Calculated properties

Crystal  Symmetry  System  expt.  Method  Remark  Result
BaSrNb2O6  Fm-3m  -0.75% biaxial strain in the (001) plane  -  PBE  -  electronic DOS in a window of about ±0.2 eV centered on the Fermi energy 0.246 states/eV per atom; strain energy 1.990 meV per atom; mean in-plane stress σ∥ (positive = tensile) -2.942 GPa
AlB₅N₆  Cm, no. 8  -  -  HSE06@PBE  -  computed E_gap 6.07 eV
rutile HfO₂  -  -  HfO2 (monoclinic, P21/c): formation enthalpy = -1144.7 kJ/mol (298 K)  LAK  doubtful: it includes the strain energy of another functional's geometry  formation energy per atom -3.94 eV per atom
Ti2GaAl  Pmmm  +2% biaxial strain in the (001) plane  -  LDA  -  electronic DOS in a window of about ±0.2 eV centered on the Fermi energy 0.873 states/eV per atom
ordered Sn₀.₅Ge₀.₂₅Si₀.₂₅  Pmm2, no. 25  (001) biaxial strain, ε = -1%  -  GFN1-xTB (tight binding)  without LO-TO splitting  highest optical phonon frequency at Γ 348 cm-1
LiInBr₄  Cmmm, no. 65  -  -  PBE+D3(BJ)  -  formation energy per atom -1.25 eV per atom
Bi₂AlFeO₆  Amm2, no. 38  -  -  PBE  -  net magnetic moment μ 0.50 μB per atom
Ti₄Nb₄Si₅Ge₃  Pm, no. 6  [100] axis strained uniaxially by -1.5%  -  PET-OMat-S (machine-learned potential)  -  V/N 16.0 Å³/atom
SnGe7S2Se6  Pm  -0.8% biaxial strain in the (001) plane  -  rev-vdW-DF2  -  lattice parameter a 4.320 angstrom; b-axis length 3.855 angstrom; cell length c 22.18 angstrom; calculated density 5.237 g/cc; average nearest-neighbor distance 2.554 angstrom; d_min(Sn–first shell) 2.672 angstrom
In₂Ga₂Al₃Sb₇  I-4m2, no. 119  -  -  PET-OMAD-S (machine-learned potential)  -  V/N 30.4 Å³/atom
Sn₂CSi₅  Pm, no. 6  -  -  PBE  -  calculated density 3.905 g/cc; average nearest-neighbor distance 2.225 angstrom; lattice parameter a 5.561 angstrom; b-axis length 3.821 angstrom; cell length c 7.803 angstrom; conventional unit-cell parameter β 90.09 deg
ordered MgS₀.₇₅Te₀.₂₅  Pm, no. 6  [010] axis strained uniaxially by +1.5%  -  PBEsol  -  V/N 24.9 Å³/atom
Ru4Mo3  R-3m  -  -  PBEsol  -  V/N 14.2 Å³/atom
TaNbCo₃Ga  P-6m2, no. 187  ε = -2.4% along [0001], all other strain components zero  -  PBE  -  average nearest-neighbor distance 2.473 angstrom; d_min(Ga–first shell) 2.381 angstrom; maximum distance from Ga to its first-shell neighbors 2.384 angstrom
fluorite-type CoSi₂  Fm-3m, no. 225  biaxially strained by +1.5% in the (001) plane, cell otherwise fixed  -  PBEsol  -  wavenumber of the lowest-lying optical phonon at the Brillouin zone centre (negative if imaginary) 316.9 cm-1
anatase-type SnO₂  -  [110] axis strained uniaxially by -2%  SnO2 (P42/mnm): band gap = 3.7 eV (n-type)  HSE06@PBE  -  computed E_gap 3.27 eV